According to r²SCAN, a Ga atom (bonded to 4 O; to 5 O without the defect; 2.38 Å from the defect) at an O vacancy holding two H (charge +2; as one H on metal and a hydroxyl; the missing O was bonded to 2 Ga and 1 Zn; nearest metals Ga at 1.8 Å, Zn at 1.9 Å, Ga at 2.4 Å, In at 2.8 Å and Zn at 3.6 Å) in amorphous InGaZnO4 generated with a cooling rate of 270 K/ps (remark: not checked against measurements; a learned potential made the glass; includes a lasting rearrangement of the glass; without the cell's charged background, about 0.2 eV higher per unit of positive charge; with the core hole its sign may differ) has an initial-state contribution to the Ga 1s binding energy shift from the average over Ga atoms in the defect-free film of 0.09 eV and an initial-state Ga 1s core-level shift (CLS) from the same atom's binding energy in the pristine structure of 0.31 eV.